- Cd$_2$GeSiAs$_4$ (space group I-4): LDA (remark: doubtful: the gap is so narrow that the bands may be inverted) direction-averaged hole mass m$_h$ (harmonic mean) 0.048 m₀
- Mg$_2$SrP$_2$O$_8$ (space group P-3): r2SCAN minimum optical phonon frequency ω$_{min}$ at the Γ point (imaginary modes negative) 79.05 cm⁻¹, one-third of the trace of the high-frequency dielectric tensor 2.354, orientationally averaged refractive index in the long-wavelength limit 1.534, optical anisotropy Δn (n$_e$ − n$_o$) 0.003
- LaYO3 (space group R-3): WC computed E$_g$ (direct) 4.295 eV
- TiVGe$_4$ (space group C2/m): BEEF-vdW mean density of states in a window of roughly ±0.2 eV centred on E$_F$ 0.609 states/eV per atom